Calculated properties

r²SCAN+rVV10 gives C15H18ClNO4S (space group P21) a CBM effective mass of 9.60 mₑ.
r²SCAN+rVV10 predicts that monoclinic TlGeICl2 (space group Cm, no. 8) has a CBM effective mass of 0.15 mₑ.
r²SCAN+rVV10 predicts that monoclinic RbLiPbCl4 (space group P21/m, no. 11) has a CBM effective mass of 1.60 mₑ.
r²SCAN+rVV10 gives PdSb2S4 (space group P21/c) a CBM effective mass of 0.81 mₑ.
r²SCAN+rVV10 predicts that orthorhombic BaSc2Te4 (space group Pnma, no. 62) has a CBM effective mass of 0.54 mₑ.
r2SCAN predicts that monoclinic Na4PbSi2S6 (space group C2, no. 5) has a CBM effective mass of 0.73 mₑ.
r2SCAN gives K4RhIr3S8 (space group R-3m) a CBM effective mass of 0.57 mₑ.
r2SCAN predicts that cubic K2AcIO6 (space group Fm-3m, no. 225) has a CBM effective mass of 0.54 mₑ.
r2SCAN predicts that cubic Ag3AuS2 (space group I4132, no. 214) has a CBM effective mass of 0.26 mₑ.
r²SCAN+rVV10 gives C3H7Br2NO2Pb (space group P21/c) a CBM effective mass of 0.39 mₑ.
r²SCAN+rVV10 gives triclinic C10H20O2Si (space group P-1, no. 2) a CBM effective mass of 1.50 mₑ.
r2SCAN gives monoclinic P2Te3O11 (space group P21/c, no. 14) a CBM effective mass of 2.20 mₑ.
r²SCAN+rVV10 gives monoclinic Pb7Bi4Se13 (space group C2/m, no. 12) a CBM effective mass of 0.19 mₑ.
r²SCAN+U predicts that monoclinic TlMn3(BO3)4 (space group C2, no. 5) has a CBM effective mass of 0.88 mₑ.
r²SCAN+rVV10 gives orthorhombic C7H8S3 (space group P212121, no. 19) a CBM effective mass of 8.10 mₑ.
r2SCAN gives KLiHfO3 (space group Cmcm) a CBM effective mass of 0.87 mₑ.
r2SCAN gives cubic YbRhF6 (space group Fm-3m, no. 225) a CBM effective mass of 40.00 mₑ.
r²SCAN+U+rVV10 predicts that monoclinic CsLiFe2Br8 (space group C2/m, no. 12) has a CBM effective mass of 37.00 mₑ.
r²SCAN+rVV10 predicts that cubic K6SbO5Br (space group F-43m, no. 216) has a CBM effective mass of 0.50 mₑ.
HSE06 predicts that triclinic ScU3O10 (space group P-1, no. 2) has a CBM effective mass of 20.00 mₑ.
r²SCAN+rVV10 gives orthorhombic AcI2Br (space group Cmcm, no. 63) a CBM effective mass of 0.96 mₑ.
r²SCAN+U predicts that monoclinic Ca3Mo2O7 (space group Cc, no. 9) has a CBM effective mass of 8.20 mₑ.
r²SCAN+rVV10 predicts that monoclinic ordered Bi2Te0.5S2.5 (space group C2/m, no. 12) has a CBM effective mass of 0.18 mₑ.
r2SCAN gives NaCuF4 (space group Cmc21) a CBM effective mass of 3.50 mₑ.